Computed values

r2SCAN + defect scattering theory gives Cr on Ni's site in NiSi (Pnma) (remark: not checked against measurements; it's magnetic in only some functionals) a Tr(Δρ_0)/(3c) (c → 0) of 21.9 μΩ cm per at.%, an a-axis residual resistivity per atomic percent in the dilute limit of 20.4 μΩ cm per at.%, a Δρ_0,b/c in the dilute limit of 20.9 μΩ cm per at.% and a residual resistivity increase per at.% of defects along [001], dilute limit of 24.6 μΩ cm per at.%.